First-principles data

Co5FeNi12 in Cmmm, neutral Fe antisite on the Co site (site 2 of 3), 36-atom cell / PBEsol / density of states within about 0.4 eV of the Fermi level: 1.082 states/eV per atom / spin polarisation near the Fermi level: -58.49 % / net spin moment of the cell: 38.25 μB / largest spin moment on one atom: 2.694 μB